Calculated properties

| Crystal | System | Functional | Remark | Result |
|---|---|---|---|---|
| the gas-phase dissociative electron attachment e⁻ + AlHI → AlH⁻ + I | - | PBE0-D3(BJ)//ωB97X-D3(BJ) | not checked against measurements | thermochemical threshold energy at 0 K 2.06 eV |
| (2×1) reconstruction of clean Si(001) | band of the symmetric Si-Cl stretch of Cl bonded to Si (mixed with the motion of the slab's own bonds; Si-Si stretch of Si bonded to two Cl and two Si; one mode per cell) at the reacting site after the step SiCl2(g) → SiCl2* (at the two atoms of one dimer (bare Si and bare Si)), supercell cross-section 2.4 nm² | r2SCAN+rVV10 | the product may have lower forms | mean length of the stretching bonds 2.046 Å; Cartesian force constant between the bond's two atoms (along the bond) 15.1 eV/Å² |